Simulation summary

Y4SiSeS2 (P2/m), Lu substituting for Y (next to 3 S, 1 Se and 2 Si), 1 in 16 by PET-OMAD-S (machine-learned potential) → ΔE_sub 0.6 eV
ordered W0.5Mo0.5(010) surface (Cmme), film 8.9 angstroms in thickness by EAM (force field) → γ_surf 2.4 J/m2